First-principles data

Formula & System & Method & Remark & Result \\
\hline
phosphorus–tin neutral-atom pair in isolation & lowest electronic state found, head-on collision, by centre-of-mass energy & scalar-relativistic ωB97M-V & not checked against measurements & distance of closest approach (at 1000 eV) 0.561 Å; distance of closest approach (at 3000 eV) 0.3792 Å \\
selenium–zirconium neutral-atom pair in isolation & lowest electronic state found, head-on collision, by centre-of-mass energy & scalar-relativistic MP2 & not checked against measurements & distance of closest approach (at 3000 eV) 0.4446 Å \\